Simulation summary

We ran optB88-vdW//rev-vdW-DF2 on the bond-breaking step CH₃CH₂I* → C₂H₅* + iodine adatom on molybdenum (110) with a preadsorbed C₆H₆ density of 1.7 nm⁻² (1.75 nm² cell) (remark: the same calculation in rev-vdW-DF2 missed its lab check on clean surfaces' barriers; the clean surface's cell may differ in width; further bonds break past the saddle) and found that its energy of the transition state less that on the clean surface, both relative to the gas is -0.18 eV.